At the ωB97M-V/SMD//B3LYP-D4 level, the cleavage of the Nb-N bond by aqueous F⁻ in the NbO(OH)2-NHNbO(OH)2 cluster model of an oxidized Nb nitride surface (3 further explicit waters, etchant at 1 mol/L, a path on which the metal first binds the new group) (remark: this method missed its lab check; the vibrations don't confirm a saddle; includes the metal's uptake of water; the metal may hold too few waters; forms with a further bridge, which can be much lower, were left out) shows a ΔG(isolated reactants → transition state 2) for cleavage of the Nb–N bond at 25 °C of -43.1 kJ mol⁻¹.
At the rev-vdW-DF2 level, surface-bound N(CH3)2 on IrSi (011) in the b < a < c axis setting, Si-terminated (remark: this method missed its lab check) shows a formation energy referenced to gas-phase CH4, NH3 and H2 of 0.75 eV.
According to r2SCAN+rVV10, wurtzite-type AlN with yttrium substituted on 8.33% of the cation sites ((0001) film at +3% biaxial strain, one quasi-random Al44Y4N48 cell) (remark: this method missed its lab check) has an ε∞,⊥ of 4.54 and an εzz^∞ (z ∥ c) of 4.67.
According to rev-vdW-DF2 on r2SCAN+rVV10 geometries, the reaction B-C + H2O → B-OH + H-C of one molecule with one B-C bond in H-containing amorphous SiBCN (8 at.% H, simulated as Si28B24N54C8H10) (at one 1.6 Å bond picked as typical, with the attacked B bonded to 2 N and 1 C, and the leaving C to 4 B at angles of 108°, 118° and 119° to the bond) (remark: barely checked against measurements; the glass is a bond-switching model; this glass's gap and easiest reactions may be those of defects; probably about 0.2 eV too low, to judge by coupled cluster on molecules) has a transition-state energy relative to the gas-phase molecule and pristine glass of 1.26 eV and an Ea (from the molecule's lowest state next to the bond) of 1.73 eV.
According to r2SCAN+rVV10, a surface Si atom (bonded to 3 O, and to O of the adsorbate; 2.3 Å below the adsorbate-free surface's top heavy atom) beside reacted atomic O (turned into CH3O (with CH3 from the slab, on Si)) on α-cristobalite-type SiO2(101) with 4.9 CH3/nm² attached to surface silicon atoms (coverage 0.61 per nm²) (remark: other products may be lower) has a smallest bonded Si–O distance of 1.61 angstrom, a longest Si-O bond distance of 1.62 angstrom and a surface–adsorbate Si–O bond length of 1.63 angstrom.
At the ωB97M-V//ωB97X-D3(BJ) level, the gas-phase dissociative electron attachment e⁻ + SiEtCl3 → SiEtCl2 + Cl⁻ (remark: not checked against measurements) shows a thermochemical threshold at 0 K of 1.30 eV.
At the PBE0-D3(BJ) level, the gas-phase reaction SiHMe(OEt)2 → Si(OEt)2 + CH4 shows a reaction enthalpy at 298 K of 135.3 kJ mol⁻¹ and a ΔS of reaction at T = 298 K and p = 1 bar of 141 J/(mol K).
At the PBEsol + Boltzmann transport with a constant mean free path level, CaNi2As2 (I4/mmm) (r2SCAN structure) (remark: the same calculation in r2SCAN missed its lab check) shows an ordinary low-field Hall coefficient RH for B ∥ a at 295 K (negative for electrons) of 1.75 ×10⁻¹⁰ m³/C, a low-field ordinary Hall coefficient RH at 295 K for B ∥ c of -0.188 ×10⁻¹⁰ m³/C and an ordinary RH at 295 K (low-field limit, directional average, negative if electron-like) of 1.11 ×10⁻¹⁰ m³/C.
According to HSE06 on r2SCAN geometries, an O atom (bonded to 2 In and 1 Zn; 2.85 Å from the defect) at an O vacancy holding two H (charge +2; as one H on metal and a hydroxyl; the missing O was bonded to 2 Ga and 1 Zn; nearest metals Ga at 1.9 Å, Ga at 2.0 Å, Zn at 2.9 Å, Ga at 3.3 Å and Ga at 3.3 Å) in amorphous In-Ga-Zn-O (In:Ga:Zn = 1:3:2) (remark: such values missed their lab check; a learned potential made the glass) has a ¹⁷O NMR quadrupolar coupling parameter C_Q of 6.55 MHz.
At the LAK on r2SCAN geometries level, B-doped Si (Fd-3m, 9.2×10²⁰ cm⁻³, 1.85 at.% substitutional B) (periodic array of neutral dopants, at the undoped r2SCAN lattice, no spin-orbit coupling) (remark: not checked against measurements) shows a scattering potential of the dopant for valence band holes (product of cell volume and r.m.s. matrix element, wave vector change 0.67 Å⁻¹, 0.38 eV from the band edge) of 12 eV Å³.
According to r2SCAN+rVV10, the reaction O-H* + Hf(MeCp)2Me2 → O-Hf(MeCp)2Me* + CH4 (Hf(MeCp)2Me2 = dimethylbis(methylcyclopentadienyl)hafnium) at a full inhibitor layer of butanethiol (bound by BuSH + OH* → C4H9S* + H2O; 3.3 per nm²) on amorphous HfO2 with 6.7 OH per nm² (1.19 nm² cell) (remark: a surface atom is drawn up, over an unknown barrier; an unconfirmed saddle; one patch of a glass that a learned potential made) has a net Bader charge of the reacting O atom at the TS of -1.30 e, a net Bader charge of the reacting H atom at the TS of 0.50 e, a net Bader charge of the reacting Hf atom at the TS of 2.22 e and a net Bader charge of the reacting C atom at the TS of -0.47 e.
According to ωB97M-V//r2SCAN+rVV10, ethanol adsorbed on silicon (100) surface, 2×1 dimer reconstruction, with one hydrogen atom on each dimer atom (1.18 nm² cell) (remark: not checked against measurements) has an adsorption energy of the intact molecule, negative when bound of -0.39 eV.
According to LAK, Lu6MoSb2 (P-62m, no. 189) (r2SCAN structure) (remark: without dispersion, so weakly bound layers or chains may lie too far apart) has a Fermi velocity averaged over the Fermi surface of 2.66 ×10⁵ m/s.
According to HISS, a Si dangling bond (backed by two Si and one O) near the interface of HfO2/SiO2 on Si(001) (0.6 Å into the Si from interface 1, the upper (001) face of Si against SiO2, total charge 0, reaction: Si• + HCl → Si-Cl + H) (remark: one path at one site in one model; the released atom ends up bonded, not free; not checked against measurements) has an activation energy of the forward reaction of 0.61 eV.
At the GGA-PBEsol level, MoSi2 (molybdenum disilicide) (I4/mmm, no. 139) (C11b structure, in compression along [001], other stresses relaxed) (remark: past the first instability in r2SCAN) shows a σ_true (compression positive) at compressive strain ε = 30% of 420.4 GPa.
According to LAK + Boltzmann transport with a constant relaxation time, LuNi2Si2 (I4/mmm, no. 139) (r2SCAN structure) (remark: the same calculation in r2SCAN missed its lab check on Hall coefficients for a constant mean free path) has an ordinary low-field Hall coefficient RH for B ∥ a at 295 K (negative for electrons) of 1.13 ×10⁻¹⁰ m³/C, a low-field ordinary Hall coefficient RH at 295 K for B ∥ c of -1.46 ×10⁻¹⁰ m³/C and an ordinary RH at 295 K (low-field limit, directional average, negative if electron-like) of 0.267 ×10⁻¹⁰ m³/C.
According to transition-state theory on r2SCAN+rVV10, the reaction Ge2H6(g) → GeH3* + GeH3* (dissociative adsorption; GeH3 goes to the Si atom and GeH3 to the Ge atom) at the two atoms of one dimer (bare Si and bare Ge) on otherwise hydrogen-terminated Si(001) 2x1 surface (2.36 nm² cell) (remark: this method missed its lab check on barriers; a lower path may exist) has a log10 of the reaction rate per free site in s⁻¹ from the gas at 1 Torr and 400 °C of 0.1, a log10 of the reaction rate per free site in s⁻¹ from the gas at 1 Torr and 600 °C of 0.5, a log10 of the reaction rate per free site in s⁻¹ from the gas at 1 Torr and 800 °C of 0.8, a log10 of the reaction rate per free site in s⁻¹ from the gas at 1 Torr and 1000 °C of 1.1, a log10 of the rate coefficient in s⁻¹ for crossing the barrier out of the adsorbed state at 400 °C of 7.4 and a log10 of the rate coefficient in s⁻¹ for crossing the barrier out of the adsorbed state at 600 °C of 8.6.
At the HSE level, the N_As defect in zinc-blende gallium(III) arsenide (with the pure elements as reservoirs) (remark: not checked against measurements) shows a defect formation enthalpy with the Fermi energy at midgap of 1.56 eV, a most stable charge state with the Fermi level at midgap of 0.00 e and an energy of formation for net charge 0 with the electron chemical potential at the VBM of 1.56 eV.
At the RPBE//r2SCAN+rVV10 level, the reaction C2H5S* → C2H4 + SH* at a full inhibitor layer of ethanethiol (bound by EtSH → C2H5S* + ½ H2; 6.1 per nm²) on clean Cu(111) surface (1.48 nm² cell) (remark: r2SCAN+rVV10 missed its lab check on layers' densities and losses) shows a kinetic barrier of 1.72 eV, a reaction energy with products adsorbed of 0.65 eV, a reaction energy ΔE, products fully separated of 0.54 eV and a desorption energy of the gaseous by-product of -0.11 eV.
At the PBE0-D3(BJ)//ωB97X-D3(BJ) level, the unimolecular gas-phase decomposition of Co(SiCl3)(CO)3 to Co(CO)3 + SiCl3 (remark: not checked against measurements; the double hybrid and the other functionals disagree) shows a D_0 of 2.13 eV.
According to ωB97M-V//PBE0-D3(BJ), the gas-phase reaction Ge(thd)2 → Ge(thd) + thd (thd: 2,2,6,6-tetramethyl-3,5-heptanedionato) (remark: not checked against measurements) has a DH_298 (bond dissociation enthalpy) of 369.7 kJ mol⁻¹, a Gibbs free energy of reaction at 298 K and 1 bar of 303 kJ mol⁻¹, a Gibbs free energy of reaction at 500 K and 1 bar of 255 kJ mol⁻¹ and a Gibbs free energy of reaction at 700 K and 1 bar of 207 kJ mol⁻¹.
At the r2SCAN+rVV10 level, antipolar orthorhombic (Pbca) Hf0.5Zr0.5O2 with W on 12.5% of the cation sites and compensating vacancies on 6.25% of the cation sites (stress-free, one quasi-random Zr14Hf12W4O64 cell) (remark: not checked against measurements; the polar phase is strongly distorted) shows an E − E_Pca2_1 of 4.2 meV per formula unit.
According to B3LYP-D4/C-PCM, the third transition state in the aqueous cleavage of the Si-O bond of Si(OSiH3)2Cl-OSiH3 (a cluster model of SiO2) by water (3 further explicit waters, in pure water, associative path; at this point: H transfer) has a Si–O(leaving group) distance of 1.858 angstrom and an absolute value of the imaginary frequency of 536 cm-1.
At the scalar-relativistic r2SCAN level, the isolated neutral Si–Cd diatomic system (lowest electronic state found, spin-unrestricted) shows a 2M_S at R = 1.1 Å of 2, a 2M_S at R = 1.2 Å of 2, a 2M_S at R = 1.3 Å of 2, a 2M_S at R = 1.4 Å of 2, a 2M_S at R = 1.5 Å of 2 and a 2M_S at R = 1.6 Å of 2.
At the binary-encounter-Bethe (BEB) theory on Hartree-Fock orbitals with an ωB97M-V threshold level, gaseous ReO3Cl (name: chlorotrioxorhenium) (remark: not checked against measurements; Hartree-Fock's electronic state may differ from DFT's) shows a 15 eV total electron ionisation (EI) cross-section of 0.412 Å², a 20 eV total electron ionisation (EI) cross-section of 2.11 Å², a 30 eV total electron ionisation (EI) cross-section of 5.34 Å², a 50 eV total electron ionisation (EI) cross-section of 8.49 Å², a 70 eV total electron ionisation (EI) cross-section of 9.57 Å² and a 100 eV total electron ionisation (EI) cross-section of 9.85 Å².
At the RPBE//rev-vdW-DF2 level, the reaction Me-amd* + HI* → HMe-amd* + I* on Ru(0001) (HMe-amd: N,N'-dimethylacetamidine, Me-amd: N,N'-dimethylacetamidinate) shows an E_act vs. separately adsorbed reactants of 0.55 eV.
At the LAK on r2SCAN geometries level, a Ga atom (bonded to 4 O at 1.85 to 1.88 Å) in amorphous In-Ga oxide (In:Ga = 1:2) (defect-free, quenched sample 2) (remark: such values missed their lab check; a learned potential made the glass) shows a C_Q (e²qQ/h) of ⁷¹Ga of 9.6 MHz.
According to harmonic transition-state theory on r2SCAN+rVV10//rev-vdW-DF2, the reaction Al(CH3CH(CH2)CH3)3* → Al(CH3CH(CH2)CH3)2* + CH3CH(CH2)CH3* on Al-terminated θ-CuAl2(001) precovered with 2.7 CH3CH(CH2)CH3 per nm² (1.83 nm² cell) (remark: the same calculation in rev-vdW-DF2 missed its lab check on clean surfaces' barriers; the layer rearranges into a higher form than its reference, and a lower one may exist; it may split as it lands; the search may have missed a lower arrangement of the layer; no saddle, as the path falls straight to the products; may be too fast, as any rise to the separated fragments isn't counted) has a log10 k_fwd (s⁻¹) at 200 °C of 8.7, a log10 k_fwd (s⁻¹) at 300 °C of 9.5 and a log10 k_fwd (s⁻¹) at 400 °C of 10.0.
According to HSE06 on r2SCAN geometries, one excess K atom in amorphous carbon hydrogenated to 36 at.% H (mean over cells' lowest sites) (remark: not checked against measurements; the glass is a bond-switching model; charge or spin leaves the guest in some cells) has a charge-state transition level (0/+) referenced to the VBM of 2.20 eV.
According to ωB97X-D3(BJ), gaseous PtMe(cod)⁺ (singlet, cation of: (1,5-cyclooctadiene)(methyl)platinum) has a Hirshfeld charge of the platinum atom of 0.54 e, a methyl ligand Hirshfeld charge q(Me) of -0.04 e and a Hirshfeld charge on the 1,5-cyclooctadiene ligand of 0.50 e.
At the r2SCAN + harmonic transition-state theory level, an O vacancy near the interface of amorphous Al2O3 on amorphous In3GaZn2O8 (6.7 Å into the amorphous In3GaZn2O8 from interface 2, total charge +1, reaction: H in the O vacancy → the vacancy + H on a nearby anion) (remark: one path at one site in one model; only H's modes are counted; no tunnelling; not checked against measurements) shows a kf,H/kf,D at 125 °C of 2.2 and a kf,H/kf,D at 400 °C of 1.7.
At the r2SCAN-D4//ωB97X-D3(BJ) level, the gas-phase dissociative electron attachment e⁻ + MoCl5(SMe) → MoCl4(SMe)⁻ + Cl (remark: not checked against measurements) shows a thermochemical threshold at 0 K of -2.24 eV.